First-principles data

Sc6WO12 (R-3), [1-100] axis strained uniaxially by +2% | hybrid DFT (HSE06) | lattice constant c: 8.702 Å | density: 4.924 g/cm³ | mean distance to the nearest neighbour: 2.000 Å | shortest distance from O to its first shell of neighbours: 1.905 Å | longest distance from O to its first shell of neighbours: 2.258 Å | mean transverse strain: -0.621 % [measured: unstrained Sc6WO12 (R-3): a = 9.21, c = 8.73 Å]
CoAg2Cu2Al5 (Cm) | hybrid DFT (HSE06) | density of states within about 0.2 eV of the Fermi level: 0.216 states/eV per atom
TiNbRh6Ga4 (Cmmm) | DFT (r2SCAN) | density of states within about 0.4 eV of the Fermi level: 0.444 states/eV per atom
PdFeO2 (R-3m), keeping the PdCoO2 lattice | DFT (PBEsol) | density of states within about 0.2 eV of the Fermi level: 0.938 states/eV per atom | mean Fermi velocity: 1.620 10⁵ m/s | spin polarisation near the Fermi level: -84.56 % | largest spin moment on one atom: 1.019 μB
Ta2Ag9Ni (P4/mmm) | EAM (force field) | lowest optical phonon at the zone centre (negative if imaginary): 53.24 cm⁻¹
Fe2Co2Pd4As3P (Fmm2) | optB88-vdW | density of states within about 0.4 eV of the Fermi level: 0.836 states/eV per atom
NiGeS3 (P-31m) | rev-vdW-DF2 | volume: 18.5 Å³/atom
Ba2IrPdO6 (Fm-3m) | PBEsol+DMFT | largest lasting moment of a d shell in the paramagnet: 0.434 μB | largest instantaneous moment of a d shell: 1.209 μB | mass enhancement of the quasiparticles: 1.100